According to DFT (PBEsol), CsCl-type GaRu has a calculated bandgap energy of 0.00 eV.